DFT results

compound; symmetry; system; method; remark; result; experiment
Ge2O8SiSn; P-1; +1% (001) biaxial strain, out-of-plane dimension fixed; GW (G0W0 from PBE); -; theoretical energy band gap 3.64 eV; -
LaNi3; R-3m; -; GGA-PBEsol; -; "cell length a 4.966 Å; lattice constant c 24.64 Å; ρ 8.945 g/cc; ⟨d_NN⟩ 2.553 Å; minimum distance from Ni to its nearest neighbors 2.438 Å; first-shell Ni bond distance (max.) 2.552 Å"; a = 5.084, c = 25.106 Å
NbS8TaW2; P1; -3% (100) biaxial strain, out-of-plane dimension fixed; vdW-DF2; doubtful: the average over energy may be far from the value at the Fermi level itself, and can even change the other way; near-Fermi-level density of states (DOS, window half-width ≈ 0.4 eV) 0.434 states/eV per atom; -
BiSbSe2Te; -; 2D slab, under an in-plane biaxial strain of +0.75%; PET-OMat-S+D3(BJ) (machine-learned potential); -; "strain energy 0.676 meV/atom; average in-plane stress σ_2D (+ tensile, − compressive) 0.482 N/m"; -
Al5AsSb4; R3m; -1% (0001) biaxial strain; GGA-PBEsol; -; lattice strain perpendicular to the (0001) planes 0.576 %; -
Au4Al5Ga3; P-42m; P-42m order with 58% unlike pairs; GGA-PBE; -; atomic volume 18.8 A^3/atom; -
Ba3Fe2O6; I4/mmm; -; PBE+U; -; heat of formation -2.48 eV atom⁻¹; -
O6PbSnTi2; P4/mmm; -; GGA-PBE; -; heat of formation -2.23 eV atom⁻¹; -
VNbC2; P-6m2; -; GGA-PBE; -; lowest zone-center optical phonon frequency (negative if imaginary) 275.9 cm^-1; -
RuSiV; F-43m; -; r²SCAN; -; heat of formation -0.31 eV atom⁻¹; -
CuKN2Ti; P-4m2; +1% (001) biaxial strain; GGA-PBEsol; -; "hole effective mass m_h* harmonically averaged over directions 1.404 m_e; strain energy 2.033 meV/atom; mean in-plane stress (negative in compression) 2.599 GPa"; -
Co8FeNi; P3m1; -; EAM (force field); -; single-crystal elastic constant C44 59.31 GPa; -
SnGeSSe; Pm; -; LDA; doubtful: it includes the strain energy of another functional's geometry; heat of formation -0.37 eV atom⁻¹; -
rocksalt strontium telluride; Fm-3m; -; WC; -; average electron effective mass 0.33 m_e; -
PbGe3; P-6m2; -; PET-OMat-S (machine-learned potential); -; "G_Hill 21.23 GPa; Hill-averaged Young's modulus 54.99 GPa; single-crystal elastic constant C11 75.22 GPa; single-crystal elastic constant C12 29.41 GPa; single-crystal elastic constant C13 28.05 GPa; single-crystal elastic constant C33 80.85 GPa"; -
Mg3Ni8Pd; P-4m2; -; EAM (force field); -; atomic volume 14.2 A^3/atom; -
In3ScN4; P3m1; -; GW (G0W0 from PBE); -; theoretical direct band gap 1.001 eV; -
CNbTi; P3m1; -; SevenNet-l3i5 (machine-learned potential); -; "single-crystal elastic constant C44 50.63 GPa; VRH Poisson's ratio 0.275; speed of sound (longitudinal, polycrystalline) 6.046 km/s; polycrystalline transverse sound velocity 3.366 km/s; Debye temperature from elastic constants 465.2 K"; -
Co9Mn5; P3m1; -; GGA-PBEsol; -; magnetization M 0.44 Bohr magnetons per atom; -
GeO3Ti; R-3; -; HSE06; -; theoretical energy band gap 2.10 eV; -
KLaO6Ti2; Pmm2; -; SevenNet-0 (machine-learned potential); -; atomic volume 12.4 A^3/atom; -
Co2Ge2La; I4/mmm; -; SCAN; -; near-Fermi-level density of states (DOS, window half-width ≈ 0.2 eV) 0.610 states/eV per atom; -
CHf2Si; Pmmn; pressurized to 3 GPa; r²SCAN; -; "cell length a 3.245 Å; cell length b 5.075 Å; lattice constant c 7.470 Å; ρ 10.72 g/cc; ⟨d_NN⟩ 2.335 Å; minimum distance from Hf to its nearest neighbors 2.252 Å"; -
double perovskite cesium sodium yttrium fluoride; -; -; PBE0@PBE; -; theoretical energy band gap 9.82 eV; -